Relaxed structures from a DFT study of C substituting for Si at the coincidence interface of C54 TiSi2(001) with N-terminated TiN(111)

They can include metastable forms and reference structures, such as a clean host or a free molecule. Learned potentials proposed many of the starting structures, and made any amorphous part.

A slab (N76Si80Ti97), relaxed in r2SCAN with the first 59 atoms held:
253
Lattice="11.873 4.1324 0 2.3153 12.3972 0 0 0 33.91" pbc="T T F"
Ti 6.746 12.921 12.448
Ti 1.578 0.713 12.522
Ti 6.043 2.951 12.542
Ti 7.681 5.336 12.515
Ti 4.798 5.538 12.549
Ti 12.162 7.48 12.549
Ti 9.275 7.725 12.517
Ti 6.421 7.929 12.505
Ti 3.5 8.15 12.505
Ti 7.993 10.312 12.549
Ti 5.175 10.5 12.481
Ti 3.167 3.127 12.57
Ti 10.599 5.1 12.567
Ti 1.856 5.755 12.616
Ti 10.864 10.109 12.579
Ti 2.295 10.737 12.608
Ti 12.488 12.507 12.615
Ti 9.603 12.75 12.583
Ti 11.27 15.127 12.567
N 4.554 2.164 13.589
N 1.678 2.338 13.645
N 10.671 6.753 13.614
N 7.794 7.007 13.595
N 2.052 7.411 13.627
N 6.182 4.607 13.705
N 6.521 9.55 13.667
N 10.901 11.841 13.749
N 5.36 12.186 13.702
N 9.073 4.479 13.825
N 9.327 9.389 13.814
N 3.772 9.729 13.78
N 8.017 12.063 13.768
N 2.46 12.357 13.805
N 9.78 14.42 13.758
N 12.162 9.112 13.855
N 12.675 14.261 13.866
N 3.288 4.793 14.218
N 4.884 7.175 14.187
Si 6.691 12.444 15.05
Si 4.202 8.616 15.145
Ti 4.228 11.303 15.128
Ti 9.151 11.1 15.164
Ti 4.386 2.995 15.349
Si 9.044 5.598 15.298
Si 4.327 5.831 15.348
Ti 6.818 7.095 15.321
Ti 11.35 15.359 15.311
Si 1.913 1.937 15.376
Si 6.701 4.378 15.406
Ti 11.506 7.205 15.37
Si 9.211 8.439 15.38
Si 6.61 9.917 15.395
Si 11.436 12.152 15.444
Si 13.279 13.705 15.445
Si 9.079 14.273 15.39
Si 11.72 4.642 15.452
Ti 1.909 7.104 15.523
Si 11.635 9.757 15.483
Si 2.072 4.324 15.581
N 0.057 0.026 6.519
N 4.558 2.206 6.512
N 1.672 2.425 6.52
N 9.057 4.37 6.523
N 6.173 4.591 6.523
N 3.288 4.813 6.53
N 10.67 6.77 6.522
N 7.788 6.981 6.512
N 4.9 7.196 6.518
N 2.019 7.417 6.542
N 12.283 9.168 6.538
N 9.409 9.379 6.518
N 6.522 9.592 6.504
N 3.632 9.807 6.517
N 11.026 11.769 6.539
N 8.146 11.99 6.509
N 5.254 12.208 6.5
N 12.634 14.158 6.536
N 9.763 14.379 6.526
Ti 3.053 1.476 7.331
Ti 12.047 5.822 7.35
Ti 9.166 6.039 7.343
Ti 6.284 6.261 7.342
Ti 7.902 8.651 7.332
Ti 5.017 8.867 7.333
Ti 9.516 11.044 7.348
Ti 6.636 11.263 7.318
Ti 3.754 11.476 7.332
Ti 8.251 13.658 7.337
Ti 7.55 3.651 7.351
Ti 4.666 3.869 7.351
Ti 1.787 4.086 7.361
Ti 3.4 6.478 7.363
Ti 10.783 8.431 7.354
Ti 2.137 9.083 7.37
Ti 12.395 10.827 7.383
Ti 11.133 13.433 7.368
Ti 12.748 15.825 7.355
N 1.56 0.751 8.874
N 6.064 2.924 8.876
N 3.172 3.152 8.881
N 10.56 5.099 8.886
N 7.686 5.311 8.88
N 4.786 5.532 8.894
N 1.904 5.752 8.906
N 12.167 7.501 8.886
N 9.288 7.712 8.881
N 6.401 7.917 8.867
N 3.519 8.138 8.886
N 10.9 10.106 8.91
N 8.028 10.32 8.868
N 5.136 10.54 8.858
N 2.256 10.748 8.889
N 12.513 12.495 8.912
N 9.646 12.714 8.892
N 6.759 12.938 8.865
N 11.265 15.103 8.9
Ti 4.561 2.233 10.02
Ti 1.671 2.424 10.042
Ti 9.066 4.371 10.035
Ti 10.677 6.762 10.038
Ti 7.778 6.968 10.024
Ti 4.897 7.192 10.023
Ti 9.405 9.376 10.03
Ti 6.518 9.589 10.017
Ti 3.638 9.8 10.036
Ti 8.145 11.988 10.008
Ti 5.249 12.2 9.985
Ti 9.763 14.391 10.037
Ti 6.174 4.596 10.071
Ti 3.294 4.815 10.069
Ti 2.022 7.401 10.095
Ti 12.288 9.165 10.065
Ti 11.026 11.773 10.091
Ti 2.378 12.409 10.06
Ti 12.651 14.153 10.068
N 6.644 11.252 11.228
N 3.058 1.486 11.259
N 7.57 3.651 11.299
N 4.665 3.881 11.309
N 1.794 4.089 11.32
N 12.067 5.813 11.29
N 9.186 6.041 11.294
N 6.273 6.252 11.291
N 3.397 6.466 11.327
N 10.784 8.451 11.298
N 7.893 8.652 11.267
N 5.026 8.847 11.256
N 2.134 9.08 11.327
N 9.498 11.059 11.322
N 3.772 11.46 11.295
N 11.13 13.45 11.332
N 8.259 13.67 11.264
N 12.772 15.82 11.328
N 12.388 10.828 11.353
Ti 3.102 9.147 17.358
Ti 7.896 9.166 17.444
Si 3.079 11.875 17.443
Si 7.859 11.898 17.437
Ti 5.545 13.335 17.421
Ti 10.287 5.046 17.451
Ti 5.528 5.071 17.504
Si 3.23 6.402 17.523
Si 7.991 6.452 17.548
Si 5.507 7.809 17.471
Si 10.283 10.527 17.538
Si 5.532 10.68 17.478
Ti 10.239 13.293 17.462
Si 12.648 14.778 17.503
Si 0.865 2.347 17.608
Si 5.584 2.332 17.598
Si 3.188 3.641 17.59
Si 7.853 3.641 17.555
Si 10.26 7.753 17.574
Ti 12.716 9.172 17.66
Si 12.578 11.838 17.684
Si 3.197 10.56 19.522
Ti 0.834 0.859 19.639
Si 10.19 3.677 19.618
Si 3.189 7.774 19.574
Si 7.895 7.78 19.622
Ti 5.538 9.189 19.577
Si 7.918 10.592 19.619
Ti 12.606 13.353 19.641
Si 3.217 2.283 19.744
Si 0.83 3.586 19.742
Si 5.469 3.635 19.711
Ti 3.193 5.052 19.658
Ti 7.897 5.058 19.702
Si 10.351 6.421 19.652
Si 5.548 6.502 19.666
Ti 10.29 9.172 19.689
Si 5.471 11.919 19.67
Si 10.23 11.89 19.663
Ti 7.871 13.288 19.679
Si 10.229 14.725 19.685
Si 12.747 10.59 19.771
Si 2.151 8.661 21.558
Si 11.432 5.497 21.705
Si 6.79 8.517 21.712
Si 11.585 8.615 21.724
Si 4.32 9.974 21.662
Ti 13.785 15.347 21.665
Si 9.128 4.407 21.839
Si 2.033 5.491 21.848
Si 6.644 5.814 21.811
Ti 9.126 7.117 21.785
Si 9.064 9.85 21.838
Si 9.093 12.6 21.829
Si 6.558 13.765 21.823
Si 11.397 14.027 21.82
Ti 6.684 3.021 21.921
Si 4.353 4.578 21.878
Ti 4.318 7.189 21.933
Ti 6.693 11.167 21.91
Ti 11.525 11.271 21.869
Si 4.279 12.512 21.888
Ti 1.966 2.88 21.99
Si 1.924 7.279 23.44
Si 11.365 7.006 23.5
Si 4.282 2.939 23.573
Si 5.33 9.395 23.748
Si 2.134 9.85 23.753
Si 6.883 4.722 23.877
Si 9.422 8.54 23.899
Si 11.875 9.754 23.94
Si 9.354 13.792 23.883
Si 9.105 5.734 23.983
Ti 6.924 7.333 23.983
Ti 9.601 11.199 23.95
Si 11.709 12.838 24.015
Ti 11.467 15.416 24.002
Si 14.031 16.377 24.003
Ti 5.454 12.986 24.184
Ti 2.888 5.081 24.277
Si 7.079 10.974 24.492
Si 1.697 2.817 24.671
Ti 3.567 8.092 25.176
Si 5.184 5.765 25.396
Si 3.854 10.678 25.37
Ti 6.007 3.074 25.457
Si 7.782 12.951 25.675
Ti 11.331 8.113 25.8
Si 1.132 0.689 25.875
Ti 10.441 4.932 26.036
Si 8.451 8.283 26.029
Ti 13.085 14.442 26.046
Ti 7.716 5.597 26.125
Ti 10.384 13.061 26.133
Si 11.056 10.551 26.297
Si 12.955 12.001 26.291
Si 8.608 10.751 26.42
Si 8.503 3.191 26.596
Si 9.716 6.89 27.345

A slab (CN76Si79Ti97), relaxed in r2SCAN with the first 59 atoms held:
253
Lattice="11.873 4.1324 0 2.3153 12.3972 0 0 0 33.91" pbc="T T F"
Ti 6.746 12.921 12.448
Ti 1.578 0.713 12.522
Ti 6.043 2.951 12.542
Ti 7.681 5.336 12.515
Ti 4.798 5.538 12.549
Ti 12.162 7.48 12.549
Ti 9.275 7.725 12.517
Ti 6.421 7.929 12.505
Ti 3.5 8.15 12.505
Ti 7.993 10.312 12.549
Ti 5.175 10.5 12.481
Ti 3.167 3.127 12.57
Ti 10.599 5.1 12.567
Ti 1.856 5.755 12.616
Ti 10.864 10.109 12.579
Ti 2.295 10.737 12.608
Ti 12.488 12.507 12.615
Ti 9.603 12.75 12.583
Ti 11.27 15.127 12.567
N 4.554 2.164 13.589
N 1.678 2.338 13.645
N 10.671 6.753 13.614
N 7.794 7.007 13.595
N 2.052 7.411 13.627
N 6.182 4.607 13.705
N 6.521 9.55 13.667
N 10.901 11.841 13.749
N 5.36 12.186 13.702
N 9.073 4.479 13.825
N 9.327 9.389 13.814
N 3.772 9.729 13.78
N 8.017 12.063 13.768
N 2.46 12.357 13.805
N 9.78 14.42 13.758
N 12.162 9.112 13.855
N 12.675 14.261 13.866
N 3.288 4.793 14.218
N 4.884 7.175 14.187
Si 6.691 12.444 15.05
Si 4.202 8.616 15.145
Ti 4.228 11.303 15.128
Ti 9.151 11.1 15.164
Ti 4.386 2.995 15.349
Si 9.044 5.598 15.298
Si 4.327 5.831 15.348
Ti 6.818 7.095 15.321
Ti 11.35 15.359 15.311
Si 1.913 1.937 15.376
Si 6.701 4.378 15.406
Ti 11.506 7.205 15.37
Si 9.211 8.439 15.38
Si 6.61 9.917 15.395
Si 11.436 12.152 15.444
Si 13.279 13.705 15.445
Si 9.079 14.273 15.39
Si 11.72 4.642 15.452
Ti 1.909 7.104 15.523
Si 11.635 9.757 15.483
Si 2.072 4.324 15.581
N 0.057 0.026 6.519
N 4.558 2.206 6.512
N 1.672 2.425 6.52
N 9.057 4.37 6.523
N 6.173 4.59 6.523
N 3.288 4.813 6.53
N 10.67 6.77 6.522
N 7.788 6.981 6.512
N 4.901 7.196 6.518
N 2.02 7.417 6.542
N 12.283 9.168 6.538
N 9.409 9.379 6.518
N 6.522 9.592 6.503
N 3.632 9.807 6.517
N 11.026 11.769 6.539
N 8.145 11.99 6.509
N 5.254 12.208 6.5
N 12.634 14.158 6.536
N 9.763 14.379 6.526
Ti 3.053 1.476 7.331
Ti 12.047 5.822 7.349
Ti 9.166 6.039 7.343
Ti 6.284 6.261 7.342
Ti 7.902 8.651 7.332
Ti 5.017 8.867 7.333
Ti 9.516 11.044 7.347
Ti 6.636 11.263 7.318
Ti 3.754 11.476 7.332
Ti 8.251 13.658 7.337
Ti 7.55 3.651 7.351
Ti 4.666 3.869 7.351
Ti 1.787 4.086 7.361
Ti 3.4 6.478 7.363
Ti 10.783 8.431 7.354
Ti 2.137 9.083 7.37
Ti 12.395 10.826 7.383
Ti 11.133 13.433 7.368
Ti 12.748 15.825 7.355
N 1.56 0.751 8.874
N 6.064 2.924 8.876
N 3.172 3.152 8.88
N 10.56 5.099 8.886
N 7.687 5.311 8.88
N 4.786 5.532 8.894
N 1.904 5.752 8.906
N 12.167 7.501 8.886
N 9.288 7.712 8.881
N 6.401 7.917 8.867
N 3.519 8.138 8.886
N 10.9 10.106 8.91
N 8.029 10.32 8.868
N 5.136 10.54 8.857
N 2.256 10.748 8.889
N 12.513 12.495 8.912
N 9.646 12.714 8.891
N 6.759 12.938 8.865
N 11.266 15.103 8.9
Ti 4.561 2.233 10.02
Ti 1.671 2.424 10.042
Ti 9.066 4.371 10.035
Ti 10.677 6.762 10.038
Ti 7.778 6.968 10.023
Ti 4.897 7.192 10.023
Ti 9.405 9.376 10.03
Ti 6.517 9.589 10.017
Ti 3.638 9.8 10.036
Ti 8.145 11.987 10.008
Ti 5.249 12.2 9.986
Ti 9.763 14.391 10.037
Ti 6.174 4.595 10.07
Ti 3.294 4.816 10.069
Ti 2.022 7.401 10.095
Ti 12.288 9.165 10.065
Ti 11.026 11.773 10.091
Ti 2.378 12.409 10.06
Ti 12.651 14.152 10.068
N 6.644 11.252 11.228
N 3.058 1.486 11.259
N 7.57 3.651 11.299
N 4.665 3.881 11.309
N 1.793 4.089 11.32
N 12.067 5.813 11.29
N 9.186 6.041 11.294
N 6.273 6.252 11.291
N 3.397 6.466 11.327
N 10.784 8.451 11.298
N 7.893 8.651 11.267
N 5.026 8.847 11.256
N 2.135 9.08 11.328
N 9.498 11.059 11.322
N 3.772 11.46 11.295
N 11.13 13.45 11.332
N 8.259 13.67 11.264
N 12.772 15.82 11.328
N 12.388 10.828 11.353
Ti 3.098 9.157 17.37
Ti 7.903 9.157 17.439
Si 7.865 11.892 17.418
Ti 5.546 13.333 17.403
Ti 10.286 5.038 17.468
Ti 5.529 5.072 17.496
Si 3.23 6.419 17.524
Si 5.506 7.814 17.48
Si 10.286 10.523 17.529
Si 5.525 10.662 17.472
Si 3.068 11.879 17.462
Ti 10.245 13.29 17.459
Si 12.65 14.778 17.515
Si 0.866 2.334 17.62
Si 5.583 2.334 17.585
Si 7.855 3.643 17.559
Si 3.193 3.653 17.57
Si 7.99 6.451 17.553
Si 10.263 7.739 17.572
Ti 12.715 9.169 17.658
Si 12.583 11.841 17.689
Ti 3.181 5.055 19.633
Si 5.566 6.498 19.631
Si 3.146 7.798 19.581
Si 7.897 7.772 19.637
Ti 5.541 9.203 19.607
Si 3.172 10.567 19.573
Si 7.95 10.566 19.596
Si 5.45 11.926 19.616
Ti 7.873 13.28 19.638
Ti 12.596 13.35 19.65
Ti 0.816 0.861 19.682
Si 3.183 2.321 19.685
Si 5.478 3.639 19.696
Si 10.205 3.665 19.667
Ti 7.899 5.052 19.708
Si 10.351 6.432 19.662
Ti 10.322 9.157 19.673
Si 10.249 11.879 19.658
Si 10.252 14.715 19.686
Si 0.803 3.586 19.758
Si 12.713 10.58 19.781
Si 2.103 8.646 21.607
Si 4.295 9.915 21.705
Ti 6.731 11.228 21.743
Si 6.503 13.832 21.687
Si 9.093 4.368 21.847
Si 4.383 4.561 21.808
Si 2.001 5.518 21.808
Si 11.436 5.578 21.758
Si 6.641 5.802 21.814
Ti 4.299 7.143 21.817
Ti 9.107 7.085 21.823
Si 11.542 8.542 21.784
Si 6.791 8.559 21.768
Si 9.108 9.833 21.778
Si 9.07 12.59 21.807
Si 11.398 13.998 21.839
Ti 13.818 15.361 21.776
Ti 6.673 2.987 21.9
Ti 11.502 11.245 21.925
Si 4.356 12.578 21.907
Ti 1.963 2.958 22.037
Si 4.362 2.878 23.472
Si 1.847 7.262 23.494
Si 11.07 6.831 23.736
Si 4.892 8.763 23.678
Si 6.672 4.69 23.915
Si 9.149 8.556 23.914
Si 1.92 9.935 23.881
Si 7.013 9.95 23.927
Si 9.156 13.716 23.9
Si 11.461 4.237 23.96
Si 8.895 5.652 24.004
Ti 6.826 7.254 24.004
Si 11.741 9.72 24
Ti 9.393 11.149 23.965
Ti 11.329 15.381 24.02
Ti 3.099 5.037 24.128
Ti 4.328 11.107 24.085
Si 11.542 12.788 24.088
Si 1.135 3.612 24.762
Ti 3.2 8.229 25.406
Ti 5.88 3.013 25.515
Si 5.119 5.661 25.591
C 2.948 10.264 25.574
Si 7.615 12.838 25.605
Ti 10.767 8.261 25.918
Ti 10.258 4.99 26.088
Si 8.149 8.228 26.12
Si 3.015 12.075 26.098
Ti 7.581 5.587 26.196
Ti 10.174 13.13 26.192
Ti 12.841 14.443 26.201
Si 8.465 10.739 26.442
Si 10.838 10.652 26.372
Si 12.681 12.037 26.488
Si 8.291 3.221 26.625
Si 9.406 6.881 27.533

A slab (CN76Si79Ti97), relaxed in r2SCAN with the first 59 atoms held:
253
Lattice="11.873 4.1324 0 2.3153 12.3972 0 0 0 33.91" pbc="T T F"
Ti 6.746 12.921 12.448
Ti 1.578 0.713 12.522
Ti 6.043 2.951 12.542
Ti 7.681 5.336 12.515
Ti 4.798 5.538 12.549
Ti 12.162 7.48 12.549
Ti 9.275 7.725 12.517
Ti 6.421 7.929 12.505
Ti 3.5 8.15 12.505
Ti 7.993 10.312 12.549
Ti 5.175 10.5 12.481
Ti 3.167 3.127 12.57
Ti 10.599 5.1 12.567
Ti 1.856 5.755 12.616
Ti 10.864 10.109 12.579
Ti 2.295 10.737 12.608
Ti 12.488 12.507 12.615
Ti 9.603 12.75 12.583
Ti 11.27 15.127 12.567
N 4.554 2.164 13.589
N 1.678 2.338 13.645
N 10.671 6.753 13.614
N 7.794 7.007 13.595
N 2.052 7.411 13.627
N 6.182 4.607 13.705
N 6.521 9.55 13.667
N 10.901 11.841 13.749
N 5.36 12.186 13.702
N 9.073 4.479 13.825
N 9.327 9.389 13.814
N 3.772 9.729 13.78
N 8.017 12.063 13.768
N 2.46 12.357 13.805
N 9.78 14.42 13.758
N 12.162 9.112 13.855
N 12.675 14.261 13.866
N 3.288 4.793 14.218
N 4.884 7.175 14.187
Si 6.691 12.444 15.05
Si 4.202 8.616 15.145
Ti 4.228 11.303 15.128
Ti 9.151 11.1 15.164
Ti 4.386 2.995 15.349
Si 9.044 5.598 15.298
Si 4.327 5.831 15.348
Ti 6.818 7.095 15.321
Ti 11.35 15.359 15.311
Si 1.913 1.937 15.376
Si 6.701 4.378 15.406
Ti 11.506 7.205 15.37
Si 9.211 8.439 15.38
Si 6.61 9.917 15.395
Si 11.436 12.152 15.444
Si 13.279 13.705 15.445
Si 9.079 14.273 15.39
Si 11.72 4.642 15.452
Ti 1.909 7.104 15.523
Si 11.635 9.757 15.483
Si 2.072 4.324 15.581
N 0.057 0.026 6.52
N 4.558 2.206 6.512
N 1.672 2.425 6.52
N 9.057 4.37 6.523
N 6.173 4.59 6.523
N 3.288 4.813 6.53
N 10.67 6.77 6.522
N 7.788 6.981 6.512
N 4.9 7.196 6.518
N 2.019 7.417 6.542
N 12.283 9.168 6.538
N 9.409 9.379 6.518
N 6.522 9.592 6.503
N 3.632 9.807 6.517
N 11.026 11.769 6.539
N 8.145 11.99 6.509
N 5.254 12.208 6.5
N 12.634 14.158 6.536
N 9.763 14.379 6.526
Ti 3.053 1.476 7.331
Ti 12.047 5.822 7.35
Ti 9.166 6.039 7.343
Ti 6.284 6.261 7.342
Ti 7.902 8.651 7.332
Ti 5.017 8.867 7.333
Ti 9.516 11.044 7.348
Ti 6.636 11.263 7.317
Ti 3.754 11.476 7.332
Ti 8.251 13.658 7.337
Ti 7.55 3.651 7.351
Ti 4.666 3.869 7.351
Ti 1.787 4.086 7.361
Ti 3.4 6.478 7.363
Ti 10.783 8.431 7.354
Ti 2.137 9.083 7.37
Ti 12.395 10.826 7.383
Ti 11.133 13.433 7.368
Ti 12.748 15.825 7.356
N 1.56 0.751 8.874
N 6.064 2.924 8.876
N 3.172 3.152 8.881
N 10.56 5.099 8.886
N 7.686 5.311 8.879
N 4.786 5.532 8.894
N 1.904 5.752 8.906
N 12.167 7.501 8.886
N 9.288 7.712 8.881
N 6.401 7.917 8.867
N 3.519 8.138 8.885
N 10.9 10.106 8.911
N 8.029 10.32 8.867
N 5.136 10.539 8.857
N 2.256 10.748 8.89
N 12.513 12.495 8.912
N 9.646 12.714 8.892
N 6.759 12.938 8.865
N 11.265 15.103 8.901
Ti 4.561 2.233 10.019
Ti 1.671 2.424 10.043
Ti 9.066 4.371 10.035
Ti 10.676 6.762 10.038
Ti 7.778 6.968 10.024
Ti 4.896 7.192 10.023
Ti 9.405 9.376 10.03
Ti 6.518 9.588 10.017
Ti 3.638 9.8 10.036
Ti 8.145 11.987 10.008
Ti 5.25 12.2 9.985
Ti 9.763 14.391 10.037
Ti 6.174 4.596 10.07
Ti 3.294 4.815 10.069
Ti 2.022 7.401 10.095
Ti 12.288 9.164 10.065
Ti 11.026 11.773 10.091
Ti 2.378 12.409 10.06
Ti 12.65 14.152 10.068
N 6.644 11.252 11.228
N 3.059 1.486 11.259
N 7.57 3.651 11.299
N 4.665 3.881 11.309
N 1.793 4.089 11.32
N 12.067 5.813 11.29
N 9.186 6.041 11.294
N 6.273 6.252 11.291
N 3.397 6.466 11.327
N 10.784 8.45 11.299
N 7.893 8.651 11.268
N 5.026 8.847 11.255
N 2.135 9.08 11.327
N 9.498 11.059 11.323
N 3.772 11.46 11.295
N 11.129 13.45 11.332
N 8.259 13.67 11.264
N 12.772 15.82 11.328
N 12.388 10.828 11.353
Ti 3.098 9.142 17.383
Ti 7.894 9.152 17.442
Si 7.861 11.887 17.396
Ti 5.55 13.33 17.406
Ti 10.238 13.295 17.441
Ti 10.285 5.04 17.459
Ti 5.53 5.088 17.501
Si 3.242 6.429 17.542
Si 5.497 7.818 17.504
Si 10.283 10.517 17.508
Si 5.523 10.654 17.485
Si 3.074 11.866 17.459
Si 12.648 14.765 17.51
Si 0.861 2.327 17.611
Si 5.581 2.353 17.562
Si 3.192 3.653 17.58
Si 7.858 3.652 17.551
Si 7.989 6.461 17.572
Si 10.255 7.735 17.568
Ti 12.714 9.166 17.654
Si 12.579 11.84 17.689
Si 10.198 3.671 19.623
Ti 5.541 9.199 19.649
Ti 10.316 9.173 19.647
Si 3.223 10.549 19.571
Si 7.922 10.576 19.578
Si 5.454 11.924 19.641
Si 10.266 11.891 19.612
Ti 7.862 13.291 19.583
Ti 0.833 0.85 19.667
Si 3.192 2.291 19.702
Si 0.82 3.576 19.731
Si 5.46 3.65 19.669
Ti 3.168 5.058 19.659
Ti 7.881 5.055 19.714
Si 10.329 6.432 19.654
Si 5.536 6.523 19.689
Si 3.157 7.781 19.665
Si 7.881 7.784 19.677
Ti 12.632 13.341 19.661
Si 10.255 14.706 19.655
Si 12.774 10.584 19.769
Si 11.45 5.539 21.706
Si 2.081 8.629 21.718
Si 11.587 8.622 21.701
Si 9.074 9.851 21.722
Si 9.035 12.555 21.679
Si 6.572 13.761 21.701
Ti 13.759 15.32 21.67
Ti 6.704 3.039 21.837
Si 9.107 4.366 21.831
Si 4.391 4.641 21.79
Si 4.3 9.93 21.784
Ti 6.733 11.221 21.785
Ti 11.477 11.229 21.839
Si 11.402 13.962 21.832
Si 2.008 5.482 21.899
Si 6.653 5.845 21.85
Ti 9.144 7.113 21.852
Si 6.779 8.545 21.861
Ti 1.967 2.876 21.984
Ti 4.314 7.208 22.041
Si 4.323 12.454 21.985
Si 4.444 2.998 23.353
Si 11.349 7.114 23.504
Si 1.793 7.205 23.614
Si 9.216 13.754 23.675
Si 11.552 4.199 23.762
Si 6.966 4.638 23.853
Si 9.048 8.687 23.944
Si 11.404 9.823 23.918
Ti 9.143 11.27 23.904
Si 11.416 12.633 23.948
Si 13.643 14.178 23.889
Si 9.223 5.62 23.995
Si 4.891 9.019 23.959
Ti 11.319 15.353 24.013
Ti 6.925 7.221 24.109
Si 6.976 10.043 24.169
Ti 5.974 13.112 24.179
Ti 2.902 4.836 24.367
Si 1.589 2.577 24.703
C 8.009 13.132 25.103
Ti 5.98 2.891 25.337
Ti 3.689 7.343 25.363
Si 5.345 5.413 25.514
Si 3.716 12.456 25.451
Si 3.358 9.946 25.644
Ti 11.639 8.284 25.836
Si 9.046 7.316 25.9
Ti 10.675 4.73 26.013
Si 1.514 6.262 26.043
Ti 9.943 13.013 25.988
Ti 12.822 13.052 25.976
Ti 7.882 5.125 26.147
Si 7.477 11.623 26.069
Si 11.067 10.831 26.244
Si 11.078 15.2 26.628
Si 10.389 6.68 27.6
